First-principles data

| compound | case | method | remark | ⁶⁹Ga isotropic hyperfine coupling [MHz] | dipolar hyperfine coupling T(⁶⁹Ga) (A∥ = A_iso + 2T) [MHz] |
|---|---|---|---|---|---|
| hexagonal gallium(III) nitride | defect pair of a calcium-on-gallium substitution and a scandium-on-gallium substitution, charge +1, spin 1, about Cs symmetry, nucleus: Ga with 4 N at 1.93 to 1.96 Å, 1.96 Å from the atom with the most spin, mean of 2 alike | PBEsol on HSE06 geometries | the isotropic part lacks core polarization | -28.6 | 1.12 |